Within HSE, Cu substituting for Pd (5-fold site) in tetragonal In1 La2 Pd3 Si4 (space group P-4m2) (site fraction 1/12) is found to have an electronic density of states near the Fermi level (within about 0.4 eV) of 0.255 states/eV per atom. Within r²SCAN, cubic Ba2 Ca1 O6 Ru1 (space group Fm-3m) (remark: not the ground state) is found to have an electronic density of states near the Fermi level (within about 0.4 eV) of 0.335 states/eV per atom, a spin polarisation of the electronic states near the Fermi level of 97.27 % and a maximum site-projected spin moment of 1.202 Bohr magnetons. Within r2SCAN+SOC, monoclinic Ca3 Pt7 Zn2 (space group C2/m) is found to have an electronic density of states near the Fermi level (within about 0.4 eV) of 0.480 states/eV per atom. Within HSE, Bi substituting for Sb in trigonal Al1 In1 P1 Sb1 (space group P3m1) (25% Bi-doped) is found to have an electronic density of states near the Fermi level (within about 0.4 eV) of 0.046 states/eV per atom. Within r²SCAN, CeIrIn5 (space group P4/mmm) is found to have an electronic density of states near the Fermi level (within about 0.4 eV) of 0.567 states/eV per atom, a spin polarisation of the electronic states near the Fermi level of 32.36 % and a maximum site-projected spin moment of 0.932 Bohr magnetons. Within HSE, tetragonal Ag1 As4 Ca2 Pd3 (space group P-4m2) is found to have an electronic density of states near the Fermi level (within about 0.4 eV) of 0.290 states/eV per atom. Within TM, Sn substituting for Ga in rock salt GaTe (space group Fm-3m) (site fraction 1/27) (remark: doubtful) is found to have an electronic density of states near the Fermi level (within about 0.4 eV) of 0.487 states/eV per atom. Ru substituting for Ta in trigonal Hf1 K3 O9 Ta2 (space group P-3m1) (site fraction 1/6) was studied in optB88-vdW, where its electronic density of states near the Fermi level (within about 0.4 eV) equals 0.302 states/eV per atom. cubic Al12 Si1 (space group Im-3) was studied in HSE (remark: doubtful), where its electronic density of states near the Fermi level (within about 0.4 eV) equals 0.385 states/eV per atom. Within MS-B86bl, a neutral N vacancy defect (next to 3 Hf and 3 Zr) in trigonal Hf1 N4 Ta1 Zr2 (space group P3m1) (32 atoms per supercell) is found to have an electronic density of states near the Fermi level (within about 0.4 eV) of 0.324 states/eV per atom. hexagonal Cd12 Gd1 La3 (space group P-6m2) was studied in GGA-PBEsol, where its electronic density of states near the Fermi level (within about 0.4 eV) equals 0.828 states/eV per atom, its spin polarisation of the electronic states near the Fermi level equals -20.15 %, its maximum phonon frequency at Γ (simulation cell) equals 145.4 cm^-1, its maximum site-projected spin moment equals 7.102 Bohr magnetons and its mixing energy relative to GdCd₃ and LaCd₃ in the P63/mmc structure equals 5.115 meV atom⁻¹. Se substituting for Te in cubic Sn1 Te2 (space group Pa-3) (site fraction 1/16) was studied in HSE (remark: doubtful: the average over energy may be far from the value at the Fermi level itself, and can even change the other way), where its electronic density of states near the Fermi level (within about 0.4 eV) equals 0.264 states/eV per atom. Within DFT-LDA, cubic Cl6 K1 Re1 (space group Fm-3m) is found to have an electronic density of states near the Fermi level (within about 0.4 eV) of 0.567 states/eV per atom, a spin polarisation of the electronic states near the Fermi level of 82.74 % and a maximum site-projected spin moment of 1.305 Bohr magnetons. Ga substituting for Zn (site 1 of 2) in La5Zn3 (space group P4/mmm) (1 in 12) was studied in r²SCAN, where its electronic density of states near the Fermi level (within about 0.4 eV) equals 1.005 states/eV per atom. A neutral Fe-on-Co antisite defect (next to 4 Co, 2 Fe, 2 Mn and 4 Ni) in monoclinic Co3 Fe2 Mn1 Ni6 (space group P2/m) (24 atoms per supercell) was studied in HSE (remark: doubtful: the run may have ended in a false, metastable or unconverged electronic or spin state), where its electronic density of states near the Fermi level (within about 0.4 eV) equals 0.229 states/eV per atom, its spin polarisation of the electronic states near the Fermi level equals -12.91 % and its net spin magnetisation per cell equals 41.25 Bohr magnetons. Within HSE, Re substituting for Sc in rock salt ScN (12.5% Re-doped) (remark: doubtful: the cells may be in different spin or electronic states, so their differences needn't come from the stated change) is found to have an electronic density of states near the Fermi level (within about 0.4 eV) of 0.220 states/eV per atom. orthorhombic Hf5 W1 (space group Cmmm) was studied in r2SCAN-L, where its electronic density of states near the Fermi level (within about 0.4 eV) equals 1.099 states/eV per atom. Within GGA-PBEsol, Ge substituting for Ga in cubic Ga1 Ir2 Zn1 (space group Fm-3m) (site fraction 1/8) is found to have an electronic density of states near the Fermi level (within about 0.4 eV) of 0.272 states/eV per atom. Within AM05, Ag substituting for Rh (12-fold site) in Rh3Al (space group P4/mbm) (1 in 24) is found to have an electronic density of states near the Fermi level (within about 0.4 eV) of 0.865 states/eV per atom. Within rev-vdW-DF2, tetragonal Al3 Cu1 Ni3 Pt1 (space group P4mm) is found to have an electronic density of states near the Fermi level (within about 0.4 eV) of 0.417 states/eV per atom. Within optPBE-vdW, Cd substituting for Pd (12-fold site) in LaPd8Cu4 (space group C2/m) (1 in 16) is found to have an electronic density of states near the Fermi level (within about 0.4 eV) of 0.505 states/eV per atom. Within r²SCAN, a neutral Zr vacancy defect (6-fold site) in monoclinic Ga1 Sn2 Zr5 (space group C2/c) (32 atoms per supercell) is found to have an electronic density of states near the Fermi level (within about 0.4 eV) of 0.955 states/eV per atom. Within r²SCAN, a neutral N vacancy defect (6-fold site) in rhombohedral Mg3 N8 Ta3 Ti1 (space group R-3m) (30 atoms per supercell) is found to have an electronic density of states near the Fermi level (within about 0.4 eV) of 0.196 states/eV per atom. Hf2Nb2In (space group I4/mmm) was studied in GGA-PBEsol, where its electronic density of states near the Fermi level (within about 0.4 eV) equals 0.870 states/eV per atom. Within HSE, tetragonal C1 La2 Mg1 Mn1 (space group P4/mmm) is found to have an electronic density of states near the Fermi level (within about 0.4 eV) of 0.563 states/eV per atom, a spin polarisation of the electronic states near the Fermi level of 13.69 % and a maximum site-projected spin moment of 3.449 Bohr magnetons. Within HSE, NiAgCu2Al6 (space group P3m1) is found to have an electronic density of states near the Fermi level (within about 0.4 eV) of 0.219 states/eV per atom. Neutral C in an interstitial position in rhombohedral Al3 Hf2 Ru1 (space group R-3m) (24 atoms per supercell) was studied in MN15-L, where its electronic density of states near the Fermi level (within about 0.4 eV) equals 0.614 states/eV per atom. hexagonal Pt2 Sn3 (space group P6₃/mmc) was studied in BEEF-vdW, where its electronic density of states near the Fermi level (within about 0.4 eV) equals 0.371 states/eV per atom. Sn substituting for In (9-fold site) in AgIn5 (space group I4/mcm) (1 in 20) was studied in HSE, where its electronic density of states near the Fermi level (within about 0.4 eV) equals 0.383 states/eV per atom. rhombohedral Ir3 Ta1 (space group R-3m) was studied in r2SCAN+SOC, where its electronic density of states near the Fermi level (within about 0.4 eV) equals 0.374 states/eV per atom. A neutral Sb vacancy defect in hexagonal Au1 N2 Sb1 Ti4 (space group P-6m2) (32 atoms per supercell) was studied in optB86b-vdW, where its electronic density of states near the Fermi level (within about 0.4 eV) equals 0.712 states/eV per atom. Within GGA-PBEsol, Zr substituting for Ti (next to 6 N) in trigonal C1 Mo1 N1 Ti1 (space group P-3m1) (site fraction 1/8) is found to have an electronic density of states near the Fermi level (within about 0.4 eV) of 0.451 states/eV per atom.